With HSEsol, we obtain for In2P2Sr in P63/mmc, #194 a magnetic moment per atom of 0.00 Bohr magnetons per atom.
With DFT-r2SCAN, we obtain for RbLiMoO4 (lithium rubidium molybdate) in P213, #198 a volume per atom of 19.0 Å3/atom.
Calculations on Hf2AsTe in R3m with DFT-r2SCAN yield a formation energy from the elements of -0.78 eV per atom.
With DFT-r2SCAN, we obtain for BaC6 in P63/mmc, #194 a magnetic moment per atom of 0.00 Bohr magnetons per atom.